DFT results

Compound  Space group  Case  Functional  Remark  Result
cubic FeV(110)  Pm-3m  4.0 Å thick  GGA-PBEsol  -  average nearest-neighbor distance ⟨d_NN⟩ 2.303 angstrom; slab thickness d between the centres of the outermost atoms 2.020 angstrom; shortest interatomic distance 2.303 angstrom
4H-GaSe  -  two-dimensional (2D) nanosheet, 3 layers thick  PBE+D3(BJ)  -  average nearest-neighbor distance ⟨d_NN⟩ 2.468 angstrom; z_max − z_min of the atomic positions 20.76 angstrom; average interlayer distance d 7.966 angstrom
rhombohedral Be2PI  R3m  two-dimensional (2D) nanosheet, 2 layers thick  PBE+D3(BJ)  -  average nearest-neighbor distance ⟨d_NN⟩ 2.171 angstrom; z_max − z_min of the atomic positions 9.952 angstrom; average interlayer distance d 6.591 angstrom
monoclinic PtSn2ZrSe8  P2/m  two-dimensional (2D) nanosheet, 1-layer slab  r2SCAN+D3(BJ)  -  average nearest-neighbor distance ⟨d_NN⟩ 2.599 angstrom; z_max − z_min of the atomic positions 3.211 angstrom; cell parameter a 6.586 angstrom; b-axis lattice constant 7.475 angstrom
tetragonal CoMnLi2As2(001)  P-4m2  6.2 Å thick  GGA-PBE  doubtful  average nearest-neighbor distance ⟨d_NN⟩ 2.520 angstrom; slab thickness d between the centres of the outermost atoms 3.992 angstrom; shortest interatomic distance 2.408 angstrom
CrMoCN  P3m1  (11-20) surface, 8.4 Å film  GGA-PBE  doubtful  average nearest-neighbor distance ⟨d_NN⟩ 1.988 angstrom; slab thickness d between the centres of the outermost atoms 6.946 angstrom; shortest interatomic distance 1.861 angstrom
tetragonal Co2BaAs2(101)  I4/mmm  11.0 Å thick  GGA-PBEsol  -  average nearest-neighbor distance ⟨d_NN⟩ 2.445 angstrom; slab thickness d between the centres of the outermost atoms 9.974 angstrom; shortest interatomic distance 2.205 angstrom
orthorhombic Na2S(010)  Pnma  4.3 Å thick  GGA-PBE  -  average nearest-neighbor distance ⟨d_NN⟩ 2.643 angstrom; slab thickness d between the centres of the outermost atoms 2.477 angstrom; shortest interatomic distance 2.643 angstrom
fluorite-type NiSi2(111)  -  9.4 Å thick  GGA-PBE  -  average nearest-neighbor distance ⟨d_NN⟩ 2.330 angstrom; slab thickness d between the centres of the outermost atoms 7.611 angstrom; shortest interatomic distance 2.320 angstrom
orthorhombic TiLaO3(001)  -  8.3 Å thick  GGA-PBEsol  -  average nearest-neighbor distance ⟨d_NN⟩ 2.029 angstrom; slab thickness d between the centres of the outermost atoms 7.325 angstrom; shortest interatomic distance 1.840 angstrom
orthorhombic NiCoSi2(010)  Pmc2_1  17.3 Å thick  GGA-PBEsol  -  average nearest-neighbor distance ⟨d_NN⟩ 2.242 angstrom; slab thickness d between the centres of the outermost atoms 16.29 angstrom; shortest interatomic distance 2.191 angstrom
orthorhombic ordered PbS0.8Se0.2(100)  Immm  6.4 Å thick  GGA-PBE  -  average nearest-neighbor distance ⟨d_NN⟩ 2.916 angstrom; slab thickness d between the centres of the outermost atoms 4.303 angstrom; shortest interatomic distance 2.878 angstrom